Crystal & Symmetry & Method & Peak electromechanical coupling k² of the shear thickness mode [%] & Maximum clamped-film piezoelectric constant e31,f [C/m2] & Largest piezoelectric energy harvesting (PEH) figure of merit [GPa] \\
\hline
Y3Ga5SiO14 & P3 & DFT-r2SCAN & 17.5 & 2.08 & 19.2 \\
Na2SiO3 & Cmc21 & DFT-r2SCAN & 4.3 & 0.36 & 2.2 \\
CNAS (Ca3Al3NbSi2O14) & - & DFT-r2SCAN & 2.8 & 0.73 & 4.3 \\
HgCd7Te8 & F-43m & r2SCAN+rVV10 and r2SCAN & 0.4 & 0.10 & 0.1 \\
α-germanium monotelluride & R3m & r2SCAN+rVV10 and r2SCAN & 27.2 & 3.29 & 9.6 \\
Ba3Sr3As4P2 & P-62m & r2SCAN+rVV10 and r2SCAN & 0.2 & 0.08 & 0.07 \\
ordered Mg0.5Zn0.5S & Cm & DFT-r2SCAN & 2.6 & 0.26 & 1.0 \\
Mg2InSbO6 & R3 & DFT-r2SCAN & 1.3 & 0.45 & 2.3 \\
IrSi3As2 & P1 & DFT-r2SCAN & 0.1 & 0.17 & 0.17 \\
Sc2VMoO6 & R3 & r2SCAN+U and HSE06 & 8.0 & 1.17 & 9.8 \\
CaAlAsO & P63mc & DFT-r2SCAN & 4.6 & 0.59 & 3.7 \\
Bi12MnO20 & C2 & r2SCAN+U and PBEsol+U & 12.3 & 1.58 & 6.1 \\
Zn3Ga2Se6 & R3 & DFT-r2SCAN & 0.2 & 0.07 & 0.06 \\
ordered RuSb0.5As1.5 & Pm & DFT-r2SCAN & 0.1 & 0.15 & 0.08 \\
Ba3FeSbO7 & I4mm & r2SCAN+U and HSE06 & 2.9 & 0.40 & 1.2 \\
Ba4OI6 & P63mc & r2SCAN+rVV10 and r2SCAN & 0.8 & 0.12 & 0.2 \\
orthorhombic BiBO & - & DFT-r2SCAN & 1.6 & 1.31 & 7.2 \\
HgP2 & Pna21 & DFT-r2SCAN & 0.1 & 0.24 & 0.5 \\
AuAsSe & Pca21 & r2SCAN+rVV10 and r2SCAN & 0.4 & 0.15 & 0.12 \\
RhAsS & P213 & DFT-r2SCAN & 0.1 & 0.16 & 0.15 \\
K3BiO3 & I-43m & DFT-r2SCAN & 0.0 & 0.01 & 0 \\
BaNbVO6 & P3 & DFT-r2SCAN & 2.6 & 0.69 & 2.0 \\
Bi2Cu2O2TeS & P4mm & DFT-r2SCAN & 2.0 & 0.54 & 0.31 \\
HgCd2SeS2 & Cmc21 & r2SCAN+rVV10 and r2SCAN & 4.6 & 0.47 & 2.0 \\